{"formula": "O6 Pb2 Ti1 Zr1", "sg": "Cm, monoclinic", "case": "biaxially strained by -4.5% in the (010) plane, cell otherwise fixed", "xc": "HSE06", "remark": "without LO-TO splitting", "highest-frequency Γ mode without LO–TO splitting [cm⁻¹]": 860}
{"formula": "Al1 Cu1 Ni1 Ta1", "sg": "F-43m, cubic", "xc": "r2SCAN", "remark": "without LO-TO splitting", "highest-frequency Γ mode without LO–TO splitting [cm⁻¹]": 292}
{"formula": "Ag2 Au1 O6 Pd3", "sg": "P2/m, monoclinic", "xc": "PBEsol", "compression modulus [GPa]": 144}
{"formula": "N3 Sc2 Ti1", "sg": "Immm, orthorhombic", "xc": "r2SCAN+SOC", "average DOS within approximately ±0.2 eV of the Fermi level [states/eV per atom]": 0.238}
{"formula": "CuNb2Sb3", "sg": "P-4m2", "case": "-0.75% uniaxial strain along [001]", "xc": "r2SCAN", "average DOS within approximately ±0.2 eV of the Fermi level [states/eV per atom]": 0.530, "strain energy per atom [meV atom⁻¹]": 0.586, "σ_uniaxial (tensile > 0) [GPa]": -1.419}
{"formula": "C6 Hf2 Nb1 Ta3", "sg": "P3m1, trigonal", "xc": "OFR2", "E_form [eV atom⁻¹]": -0.88}
{"formula": "Al1 Cu1 Hf2", "sg": "Amm2, orthorhombic", "xc": "vdW-DF3-opt2", "volume per atom [Å³/atom]": 17.7}
{"formula": "Ge2 Y1", "sg": "P6/mmm, hexagonal", "case": "with the lattice vectors of YSi2", "xc": "LDA", "remark": "without LO-TO splitting", "highest-frequency Γ mode without LO–TO splitting [cm⁻¹]": 290}
{"formula": "Ge1 In4 P2 S1", "sg": "I-42m, tetragonal", "xc": "r2SCAN", "remark": "doubtful", "hole eff. mass (directional harmonic avg.) [m_e]": 0.196}
{"formula": "KTl3Br4", "sg": "Pm-3m", "xc": "LDA", "volume per atom [Å³/atom]": 32.9}
{"formula": "Al1 Ru1 Sc2", "sg": "Fm-3m, cubic", "case": "with the lattice vectors of Sc2RuCo", "xc": "HSE06", "calculated band gap [eV]": 0.00}
{"formula": "Ba1 Hg1 Se2", "sg": "Amm2, orthorhombic", "xc": "PET-MAD-S 1.6 (machine-learned potential)", "minimum optical phonon frequency ω_min at the Γ point (imaginary modes negative) [cm⁻¹]": 31.62}